Simulation summary

With r2SCAN meta-GGA, we obtain for the Cu_Rh + C_i defect complex in Rh in No. 225 (108-site supercell, pair separation 4.27 Å, 1 common host neighbor, C coordinated by 6 Rh) a relaxation volume difference ΔΩ_rel (pair minus sum of isolated defects) of -0.1 Å3, a largest displacement among the host lattice atoms of 0.12 angstrom, a Bader charge on Cu of 0.23 e, a minimum Cu-Rh distance of 2.62 angstrom, a Cu off-site displacement of 0.03 angstrom and a Bader charge on C of -0.55 e.